amorphous In-Ga-Zn oxide (In:Ga:Zn = 2:1:3), O atom (bonded to 2 In, 1 Ga and 1 Zn at 1.87 to 2.21 Å), defect-free, quenched sample 3 / HSE06 on r2SCAN geometries (remark: such values missed their lab check; a learned potential made the glass; the sign means little, as η is near 1) / quadrupole coupling C_Q of ¹⁷O 1.67 MHz
non-crystalline In–Ga–Zn oxide with [In]:[Ga]:[Zn] = 4:1:1, O atom (bonded to 1 In, 1 Ga and 2 Zn; to 1 In, 1 Ga and 1 Zn without the defect; 3.07 Å from the defect) at interstitial H (charge -1; as a hydroxyl; nearest metals Zn at 2.4 Å, In at 2.6 Å, In at 2.7 Å, In at 3.0 Å and In at 3.3 Å) / DFT-r2SCAN (remark: such values missed their lab check; a learned potential made the glass; metals trap two of the electrons, and in HSE06 such forms are almost never as stable as charge +1; includes a lasting rearrangement of the glass) / quadrupole coupling C_Q of ¹⁷O -2.92 MHz / field-gradient asymmetry η 0.34
a-InZnO (In:Zn = 1:3), O atom (bonded to 1 In and 3 Zn; 3.17 Å from the defect) at interstitial H (charge -1; as a hydroxyl; nearest metals Zn at 2.3 Å, Zn at 2.4 Å, Zn at 2.5 Å, Zn at 2.5 Å and Zn at 2.5 Å) / DFT-r2SCAN (remark: such values missed their lab check; a learned potential made the glass; it may ionize in a larger cell; metals trap two of the electrons, and in HSE06 such forms are almost never as stable as charge +1) / quadrupole coupling C_Q of ¹⁷O 3.30 MHz / field-gradient asymmetry η 0.49
amorphous In-Ga-Zn oxide (In:Ga:Zn = 10:1:1), O atom (bonded to 4 In; to 3 In without the defect; 2.74 Å from the defect) at an O vacancy with one H 2.5 Å away (charge -1; as H on metal; the missing O was bonded to 2 In and 1 Ga; the metals nearest to the vacant site are In at 1.4 Å, Ga at 1.6 Å, In at 2.2 Å, In at 3.2 Å and In at 3.5 Å) / DFT-r2SCAN (remark: such values missed their lab check; a learned potential made the glass; metals trap two of the electrons, and in HSE06 such forms are almost never as stable as charge +1) / quadrupole coupling C_Q of ¹⁷O 1.73 MHz / field-gradient asymmetry η 0.89